Calculated properties

1. InSbTe₃ in R3m: HSEsol E_form -0.24 eV atom⁻¹
2. Ag₃Mg₃Sc₂ in P4/mmm: r²SCAN volume 19.9 A^3/atom
3. TmMn6Al6 in Imm2: r²SCAN (remark: 4f moments left out) net spin moment 0.00 μB per atom
4. Al₁₀MgGeN₁₂ in P4̄2m: HSE06 volume 10.6 A^3/atom
5. CrGaO₃ in C2/c: Boltzmann equation in r2SCAN+U (remark: without scattering by spins) κL,max/κL,min at 600 K from the r²SCAN+U phonon BTE 1.66, minimum over directions of the lattice thermal conductivity κl at 600 K from Boltzmann transport using r2SCAN with a Hubbard U correction 9.75 W/mK, mean phonon thermal conductivity κph at 600 K calculated using r2SCAN with a Hubbard U correction 12.73 W/mK
6. Rh₂TeO₆ in Pnnm: r2SCAN+U four-phonon scattering fraction for heat-carrying modes at 300 K from the Boltzmann transport equation with r2SCAN+U 3.4 %
7. In₂Sr₃P₄ in Pnnm, temperature: 600, bands: hse06, carriers: electrons, doping: 19: AMSET without the carriers' screening of phonons (r2SCAN's bands fitted to HSE06's, with spin-orbit coupling) electron mobility at 600 K (AMSET) 55 cm² V⁻¹ s⁻¹, AMSET-calculated n-type mobility at 600 K along the axis with the second-highest mobility 45 cm² V⁻¹ s⁻¹, relative contribution of polar optical phonons to electron scattering in the pure crystal at 600 K 98 %, electron POP scattering rate at 600 K (undoped crystal) 113.4 per ps, electron mobility at n = 10¹⁹ cm⁻³ and 600 K (AMSET) 41 cm² V⁻¹ s⁻¹, electrical conductivity σ calculated with AMSET for 10¹⁹ cm⁻³ electron doping at 600 K 65 S/cm
8. lacunar spinel Nb₄GaSe₈: r²SCAN hyperbolic bandwidth 0.00 eV, C*ab 7, CIE L* 64, a* 5, color coordinate b* -5, plasma energy (minimum over polarisation directions) 0.95 eV
9. Ti₈N₇ in Fm3̄m: r2SCAN, with independent particles film extinction coefficient at 365 nm 1.40, index of refraction of the film at 365 nm 1.63
10. LaCuSe2 in P21/c, (11-1) surface: r²SCAN valence band maximum below the vacuum level 4.92 eV
11. orthorhombic VLaO₃, (001) surface plane: r²SCAN surface formation energy 1.43 J/m^2
12. Sc₅P₃ in P6₃/mcm: r2SCAN+rVV10 (remark: the magnetic order is undecided) max. atomic moment 0.21 μ_B, net magnetization 0.00 T, absolute spin polarisation at the Fermi level 0.00 %, min(E_non-FM) − EFM -4 meV per magnetic atom
13. stannite SnCdCu₂Se₄ in I4̄2m: r²SCAN theoretical band gap 0.00 eV [observed: band gap = 0.94 eV (stannite, direct)]
14. Zn₂Ni₂Ge in P3̄m1: r²SCAN K0 139 GPa
15. SnZrO₄ in P2/c: r2SCAN+rVV10 G 77 GPa, E-modulus 202 GPa
16. LaCuTeS in P21/c: r2SCAN+rVV10 net spin moment 0.00 μB per atom
17. CaSrGe in Pnma: r²SCAN ρ_calc 3.63 g/cm³, energy relative to the most stable decomposition products -32 meV/atom, E_coh 3.31 eV atom⁻¹
18. Rh₃Ti₄ in I4/mmm: G0W0@r2SCAN inelastic lifetime τ of 2 eV electrons in the G0W0 approximation 2.24 fs, mean free path for inelastic scattering of 2 eV electrons at the G0W0 level 0.6 nm, mean free path for inelastic scattering of 5 eV electrons at the G0W0 level 0.7 nm, quasihole lifetime at 2 eV from one-shot GW 6.6 fs, G0W0 hole inelastic mean free path at 2 eV 2.7 nm
19. IrLu₂Ge₂ in C2/m: r2SCAN, at 300 K with vibrations mean atomic volume at T = 300 K (r²SCAN, lattice vibrations included) 19.71 A^3/atom
20. CdBe2Se3 in Fdd2: r2SCAN+rVV10 G 35 GPa, E-modulus 90 GPa
21. Sc₄SiS₂ in C2/m: r²SCAN ρ_calc 3.19 g/cm³, energy relative to the most stable decomposition products 120 meV/atom, E_coh 5.21 eV atom⁻¹, density of states at the Fermi level 0.53 per eV per atom
22. SnCaLi in P6̄m2: r²SCAN theoretical band gap 0.00 eV
23. Ca2InGe2 in P4/mbm: PBEsol E_form -0.58 eV atom⁻¹
24. Cu2As2O7 in C2/m: r2SCAN+U with independent particles and r2SCAN+U's gap variation of the optical absorption onset with polarisation 0.06 eV, ε∞ (IPA) 3.88, absorption coefficient at 589 nm 0.00 per μm, theoretical maximum solar cell efficiency for a film 30 nm thick 4.5 %